First-principles data

a-SiO2 surface at a coverage of 4.1 OH/nm², band of the bend of OH bonded to Si (mixed with the motion of the slab's own bonds; the lower in wavenumber of 2 such; one mode per cell) at the reacting site before the step O-H* + Si(nPr)Cl3 → O-Si(nPr)Cl2* + HCl, 1.5 nm² cell by DFT (PBEsol) (remark: not checked against measurements; one small patch, and a learned potential made the glass; less sure, as it couples to atoms that were held; rough, from few k-points) => infrared intensity (per cell, summed over both in-plane directions) 380 km/mol